Simulation summary

[r2SCAN] SrNiRuSn2 (P4/nmm): theoretical density = 7.418 g cm⁻³, average nearest-neighbour interatomic distance = 2.764 Å, unit-cell parameter a = 4.569 Å, lattice parameter c = 10.40 Å, mean distance d_avg of the 5 nearest atoms from the Ru site = 2.679 Å
[PBEsol] Mn4Ni5 (I4/mmm), under biaxial strain of -3% in the (001) plane (remark: not the ground state): unit-cell parameter a = 7.250 Å, lattice parameter c = 3.727 Å, theoretical density = 8.702 g cm⁻³, average nearest-neighbour interatomic distance = 2.372 Å, shortest bond length from Ni to its first coordination sphere = 2.346 Å, maximum distance from Ni to its first-shell neighbors = 2.539 Å